Calculated properties

According to LAK on r2SCAN geometries, an O atom (bonded to 3 In; 1.56 Å from the defect) at interstitial H (charge +1; as a hydroxyl; nearest metals Zn at 2.4 Å, In at 2.6 Å, Ga at 2.6 Å, In at 2.8 Å and In at 2.9 Å) in amorphous phase of InGaZnO4 (270 K/ps quench) (remark: such values missed their lab check; a learned potential made the glass) has a quadrupole coupling C_Q of ¹⁷O of 4.24 MHz.